1. FeZr2Ga2 (P4/mbm), on the lattice of FeTi2Ga2: DFT-PBEsol total magnetic moment per atom 0.11 μB/atom